Crystal & Case & Functional & Remark & Fermi contact term for ⁶⁹Ga [MHz] & Anisotropic part (A∥ − a_iso)/2 of the ⁶⁹Ga hyperfine interaction [MHz] \\
\hline
wurtzite GaN & pair made of Mn on the Ga site and a N self-interstitial (Mn_Ga–N_i), charge +1, spin 2, about Cs symmetry, nucleus: Ga with 4 N at 1.90 to 2.01 Å, 3.44 Å from the atom with the most spin, mean of 2 alike & r2SCAN on HSE06 geometries & a state with opposed spins is lower; not HSE06's ground state; the isotropic part lacks core polarization; in a test radical the isotropic part was over 25% off the all-electron value & 17.8 & 5.21 \\